Calculated properties

C₅H₁₃O₃P [P2₁/c] by r2SCAN+rVV10 => electron effective mass 0.63 m_e
Ti4Ru3Al [Pmmm] by GGA-PBEsol => density of states within about 0.2 eV of the Fermi level 0.471 states/eV per atom
SrCaNI [P3̄m1], ordered, space group P3m1, 50% unlike pairs by PET-OMat-S (machine-learned potential) => volume 25 Å³/atom
UTi₂O₆ [C2/m] by PBEsol+SOC (remark: doubtful) => density of states within about 0.2 eV of the Fermi level 0.780 states/eV per atom
C3H9ISn [P21/m] by r2SCAN+D3(BJ) => theoretical band gap 4.2 eV
SrLaVO4 [I4mm] by GGA-PBEsol => density of states within about 0.4 eV of the Fermi level 0.332 states/eV per atom, spin polarisation near the Fermi level 59.21 %, largest spin moment on one atom 1.309 μB
TaCoNiGa [P4₂/mmc] by GGA-PBEsol (remark: doubtful) => magnetic moment 0.2 μB/atom
TiGeSi₂O₈ [Pm] by LAK => electron effective mass 1.18 m_e
Hf6Al2PN [C2/m], on the lattice of Ti6Al2PN by r²SCAN => mean distance to the nearest neighbour 2.309 Å, mean distance from the Hf site to its first shell of neighbours 2.236 Å
Zr₂NiSi [Pmmn] by PET-MAD-S 1.6 (machine-learned potential) => energy relative to the Pmma order -117.7 meV/atom
HfTiV₂Si₄ [Pmmm] by MACE-MPA-0 (machine-learned potential) => volume 14 Å³/atom
palladium(II) selenide [P6₃/mmc] by MACE-MPA-0 (machine-learned potential) => formation energy -0.3 eV/atom
SrCaAg₂AsP [P3̄m1] by HSE => theoretical smallest direct gap 0.589 eV
MoIrSi [Pnma] by HSEsol+SOC => density of states within about 0.4 eV of the Fermi level 0.541 states/eV per atom
Ga₆PAs₅ [C2], [100] axis strained uniaxially by +3% by DD-RSH-CAM => theoretical smallest direct gap 1.325 eV
L12 Pt₃Ge by RPA@PBEsol (remark: doubtful: it includes the strain energy of another functional's geometry) => formation energy -0.2 eV/atom
WMn₂B₄ [Immm], +4.5% biaxial strain in (010), no Poisson relaxation by GGA-PBEsol => density of states within about 0.2 eV of the Fermi level 0.363 states/eV per atom, spin polarisation near the Fermi level -31.73 %, largest spin moment on one atom 1.858 μB, energy relative to the unstrained cell 73.00 meV/atom, mean in-plane stress, positive in tension 28.30 GPa
cesium uranate [Cmmm] by SevenNet-l3i5 (machine-learned potential) => formation energy -2.5 eV/atom [lab value: Cs2UO4 (I4/mmm): formation enthalpy -1927.1 kJ/mol (powder, 298.15 K, from sulphate cycle, solution calorimetry)]
V₄Co₅Sb₅ [I4̄], ε_biax = +2% in the (100) plane by PET-OMat-S (machine-learned potential) => volume 17 Å³/atom
RaMnTeO₆ [P312] by SCAN => magnetic moment 0.3 μB/atom
TiPtSe₂Te₂ [P3m1], [11̄00] axis strained uniaxially by -1.5% by r2SCAN+D3(BJ) => density of states within about 0.2 eV of the Fermi level 0.269 states/eV per atom, energy relative to the unstrained cell 1.600 meV/atom, uniaxial stress, positive in tension -1.391 GPa
Fe₂Pd₃Pt₂Ni [Pmm2] by r²SCAN => formation energy -0.1 eV/atom
MoCr₂AlC₂ [P6₃/mmc] by GGA-PBEsol => magnetic moment 0.2 μB/atom
SrCoPdO6 [P312] by r²SCAN => magnetic moment 0.3 μB/atom